compound; case; theory; remark; distance from Ta to its nearest bonded N neighbour [Å]; maximum bond distance r_max(Ta–N) [Å]; smallest r(Ta–W) to a substrate atom [Å]; maximum Ta–W bond distance to the substrate [Å]; z coordinate relative to the highest non-hydrogen atom of the slab without adsorbate [Å]
pristine tungsten (110) substrate; Ta atom (bonded to 5 N, and to 3 W of the surface) of intact adsorbed Ta(NMe2)5, θ = 0.88 nm⁻²; r2SCAN+rVV10; "partly dissociated, with a bond stretched by over 18%; at best metastable, as a reacted form is lower"; 2.05; 2.54; 2.93; 3.51; 2.6